DFT results

At the DFT-HSE06 level, a (001)-oriented surface of triclinic Mg5Rh4Ga2 intermetallic in P-1 (t_film = 7.5 Å) shows a density of electronic states g(E) within roughly 0.2 eV on either side of the Fermi level of 0.325 states/eV per atom. According to DFT-PBEsol, Au(Ir) (site 1 of 2) in hexagonal Ir3Co11 intermetallic in P-6m2 (8.33% Au doping) has a cell parameter a of 2.572 Å, a lattice parameter c of 28.12 Å, a mean dopant–neighbour distance over the 12 closest atoms of 2.605 Å and a lattice volume change on a per-atom basis of 0.608 %. According to optPBE-vdW, P(As) (site 1 of 3) in orthorhombic calcium manganese nickel arsenide Ca2MnNi3As4 in C222 (substituted fraction x = 1/12) has a density of electronic states g(E) within roughly 0.4 eV on either side of the Fermi level of 0.515 states/eV per atom, a spin polarization around the Fermi energy of 2.66 %, a total magnetic moment per cell of 10.12 μB and a maximum atom-resolved spin moment of 3.155 μB. At the DFT-PBEsol level, monoclinic Ag6AsPSe8 in Pm shows a ΔE_f of -0.05 eV/atom. At the DFT-PBEsol level, neutral Se(i) in trigonal ordered CdS0.375Se0.625 in P3m1 (supercell of 48 atoms) shows a calculated width of the largest electronic gap close to E_F of 0.525 eV and a calculated E_LUMO − E_HOMO of 0.525 eV. At the WC level, a thin (100)-oriented layer of Rb2MgHF3 (~10 Å slab cut parallel to {100} of the tetragonal parent structure, with Tl occupying the outermost Rb sites) shows an electron affinity (EA) of 2.65 eV. According to DFT-r2SCAN, TiCo2Al2 in I4/mmm has a density of electronic states g(E) within roughly 0.4 eV on either side of the Fermi level of 0.828 states/eV per atom, a spin polarization around the Fermi energy of -41.76 % and a maximum atom-resolved spin moment of 1.738 μB. At the HSEsol level, the (110) surface of InGaAs2 in I-42d (8.3 Å film) (remark: doubtful: it includes the strain energy of another functional's geometry) shows a surface formation energy of 0.67 J/m^2.